[r²SCAN] CsRbBr2F2 in I4mm (remark: doubtful): hole effective mass m_h* harmonically averaged over directions = 2.533 m_e
[SOGGA] Mg2Hg4Se3S3 in P1 (remark: doubtful: the gap is so narrow that the bands may be inverted): hole effective mass m_h* harmonically averaged over directions = 0.113 m_e
[LAK] KMgBiBr6 in P312 (remark: doubtful): hole effective mass m_h* harmonically averaged over directions = 4.630 m_e
[r²SCAN] Na6Al2As3P in Cm (remark: doubtful: two programs disagree under PBEsol): hole effective mass m_h* harmonically averaged over directions = 1.537 m_e